Computed values

compound & space group & theory & E_form [eV per atom] \\
\hline
rhombohedral HgPbTl2F6 & R3, rhombohedral & r²SCAN+rVV10 & -2.00 \\